DFT results

Formula; Space group; Theory; Relative contribution of polar optical phonons to hole scattering in the pure crystal at room temperature [%]; AMSET p-type PF_best/PF_worst at room temperature and the optimal doping for the best axis; Peak thermoelectric power factor (PF) for holes along the most favorable axis calculated with AMSET at room temperature [μW/(cm K²)]; AMSET-predicted p-type electrical conductivity at a carrier density of 10¹⁹ cm⁻³ and T = 300 K [S/cm]; AMSET-calculated mobility at room temperature for a hole concentration of 10¹⁹ cm⁻³ [cm²/(V s)]
InZn2AgTe4; I-42m, #121; AMSET without the carriers' screening of phonons (r2SCAN's bands fitted to HSE06's, with spin-orbit coupling); 96; 1.0; 10.0; 94; 59